First-principles data

amorphous multicomponent oxide with In, Ga and Zn cations in a mole ratio of 5:1:6, O atom (bonded to 1 In and 3 Zn; 3.60 Å from the defect) at an O vacancy holding two H (charge 0; as one H on metal and a hydroxyl; the missing O was bonded to 2 In and 1 Ga; nearest metals Ga at 1.9 Å, In at 2.3 Å, In at 2.5 Å, Zn at 3.2 Å and Zn at 3.8 Å) | HSE06 on r²SCAN geometries (remark: such values missed their lab check; a learned potential made the glass; it may ionize in a larger cell) | C_Q (e²qQ/h) of ¹⁷O 3.69 MHz
amorphous multicomponent oxide with In, Ga and Zn cations in a mole ratio of 2:3:1, O atom (bonded to 2 In and 2 Ga; 3.51 Å from the defect) at interstitial H (charge +1; as a hydroxyl; nearest metals Ga at 2.5 Å, Ga at 2.6 Å, Ga at 2.6 Å, Zn at 2.7 Å and In at 2.8 Å) | r²SCAN (remark: such values missed their lab check; a learned potential made the glass) | C_Q (e²qQ/h) of ¹⁷O -2.22 MHz | EFG asymmetry parameter η 0.35
Ga2O3 with an amorphous structure, O atom (bonded to 3 Ga; 3.62 Å from the defect) at an O vacancy (charge 0; the missing O was bonded to 3 Ga; nearest metals Ga at 1.4 Å, Ga at 1.7 Å, Ga at 2.3 Å, Ga at 3.3 Å and Ga at 3.4 Å) | HSE06 on r²SCAN geometries (remark: such values missed their lab check; a learned potential made the glass; includes a lasting rearrangement of the glass) | C_Q (e²qQ/h) of ¹⁷O 5.80 MHz
amorphous In-Ga-Zn oxide (In:Ga:Zn = 4:1:1), O atom (bonded to 3 In and 1 Zn; 3.95 Å from the defect) at an O vacancy with one H 4.1 Å away (charge -1; as H on metal; the missing O was bonded to 3 In and 1 Ga; the metals nearest to the vacant site are In at 1.6 Å, In at 1.7 Å, In at 2.5 Å, In at 3.3 Å and In at 3.4 Å) | LAK on r²SCAN geometries (remark: such values missed their lab check; a learned potential made the glass; it may ionize in a larger cell; metals trap two of the electrons, and in HSE06 such forms are almost never as stable as charge +1) | C_Q (e²qQ/h) of ¹⁷O 2.82 MHz
amorphous indium-gallium oxide (1:5 In:Ga), O atom (bonded to 3 Ga at 1.85 to 1.92 Å), defect-free, quenched sample 7 | HSE06 on r²SCAN geometries (remark: such values missed their lab check; a learned potential made the glass) | C_Q (e²qQ/h) of ¹⁷O 6.90 MHz
amorphous indium-zinc oxide (1:2 In:Zn), O atom (bonded to 3 In and 1 Zn at 1.97 to 2.28 Å), defect-free, quenched sample 6 | HSE06 on r²SCAN geometries (remark: such values missed their lab check; a learned potential made the glass) | C_Q (e²qQ/h) of ¹⁷O -2.36 MHz
amorphous In-Ga-Zn oxide (In:Ga:Zn = 3:1:1), O atom (bonded to 4 In; 2.74 Å from the defect) at an O vacancy (charge 0; the missing O was bonded to 4 In; nearest metals In at 1.9 Å, In at 2.3 Å, In at 2.6 Å, In at 2.6 Å and In at 2.8 Å) | HSE06 on r²SCAN geometries (remark: such values missed their lab check; a learned potential made the glass; it may ionize in a larger cell) | C_Q (e²qQ/h) of ¹⁷O 3.46 MHz
amorphous Ga-Zn oxide (Ga:Zn = 1:1), O atom (bonded to 4 Zn; 3.58 Å from the defect) at an O vacancy (charge +2; the missing O was bonded to 1 Ga and 2 Zn; nearest metals Ga at 2.3 Å, Zn at 2.4 Å, Zn at 2.9 Å, Ga at 2.9 Å and Ga at 3.1 Å) | LAK on r²SCAN geometries (remark: such values missed their lab check; a learned potential made the glass) | C_Q (e²qQ/h) of ¹⁷O 1.72 MHz
amorphous gallium-zinc oxide (2:1 Ga:Zn), O atom (bonded to 2 Ga and 1 Zn; 3.15 Å from the defect) at an O vacancy (charge 0; the missing O was bonded to 3 Ga; nearest metals Ga at 1.4 Å, Ga at 1.5 Å, Ga at 2.8 Å, Ga at 3.4 Å and Ga at 3.6 Å) | r²SCAN (remark: such values missed their lab check; a learned potential made the glass; includes a lasting rearrangement of the glass) | C_Q (e²qQ/h) of ¹⁷O 6.06 MHz | EFG asymmetry parameter η 0.29
amorphous multicomponent oxide with In, Ga and Zn cations in a mole ratio of 1:3:6, O atom (bonded to 2 Ga and 1 Zn; 2.84 Å from the defect) at an O vacancy (charge +2; the missing O was bonded to 1 Ga and 3 Zn; nearest metals Zn at 2.2 Å, Ga at 2.3 Å, Zn at 2.5 Å, Zn at 2.6 Å and Ga at 3.1 Å) | HSE06 on r²SCAN geometries (remark: such values missed their lab check; a learned potential made the glass; includes a lasting rearrangement of the glass) | C_Q (e²qQ/h) of ¹⁷O 4.38 MHz
amorphous gallium-zinc oxide (5:1 Ga:Zn), O atom (bonded to 2 Ga and 1 Zn; 3.63 Å from the defect) at interstitial H (charge +1; as a hydroxyl; nearest metals Ga at 2.3 Å, Zn at 2.4 Å, Zn at 2.8 Å, Ga at 3.0 Å and Ga at 3.3 Å) | LAK on r²SCAN geometries (remark: such values missed their lab check; a learned potential made the glass) | C_Q (e²qQ/h) of ¹⁷O 4.88 MHz
amorphous gallium-zinc oxide (1:5 Ga:Zn), O atom (bonded to 1 Ga and 3 Zn; 3.86 Å from the defect) at an O vacancy holding one H (charge +1; as H on metal; the missing O was bonded to 1 Ga and 2 Zn; nearest metals Zn at 1.7 Å, Zn at 1.9 Å, Ga at 2.4 Å, Zn at 2.8 Å and Zn at 2.8 Å) | r²SCAN (remark: such values missed their lab check; a learned potential made the glass) | C_Q (e²qQ/h) of ¹⁷O -3.83 MHz | EFG asymmetry parameter η 0.47
amorphous In-Ga-Zn oxide (In:Ga:Zn = 10:1:1), O atom (bonded to 3 In; to 4 In without the defect; 3.11 Å from the defect) at an O vacancy (charge 0; the missing O was bonded to 3 In and 1 Ga; nearest metals Ga at 1.7 Å, In at 1.9 Å, In at 2.4 Å, In at 2.9 Å and In at 3.5 Å) | r²SCAN (remark: such values missed their lab check; a learned potential made the glass) | C_Q (e²qQ/h) of ¹⁷O 3.30 MHz | EFG asymmetry parameter η 0.86
amorphous gallium-zinc oxide (1:2 Ga:Zn), O atom (bonded to 2 Ga and 2 Zn at 1.91 to 2.24 Å), defect-free, quenched sample 7 | HSE06 on r²SCAN geometries (remark: such values missed their lab check; a learned potential made the glass; the sign means little, as η is near 1) | C_Q (e²qQ/h) of ¹⁷O -3.86 MHz
InGaZnO4 with an amorphous structure, O atom (bonded to 2 Ga and 1 Zn; 2.92 Å from the defect) at an O vacancy (charge +2; the missing O was bonded to 1 In, 1 Ga and 2 Zn; nearest metals Zn at 2.2 Å, Zn at 2.4 Å, Ga at 2.5 Å, In at 2.6 Å and Ga at 3.5 Å) | HSE06 on r²SCAN geometries (remark: such values missed their lab check; a learned potential made the glass) | C_Q (e²qQ/h) of ¹⁷O 5.93 MHz
amorphous multicomponent oxide with In, Ga and Zn cations in a mole ratio of 1:2:1, O atom (bonded to 2 Ga and 1 Zn; to 2 Ga and 2 Zn without the defect; 2.82 Å from the defect) at an O vacancy (charge +2; the missing O was bonded to 2 Ga and 1 Zn; nearest metals Ga at 2.5 Å, Zn at 2.7 Å, Ga at 2.7 Å, Ga at 2.9 Å and Ga at 3.1 Å) | LAK on r²SCAN geometries (remark: such values missed their lab check; a learned potential made the glass) | C_Q (e²qQ/h) of ¹⁷O 1.87 MHz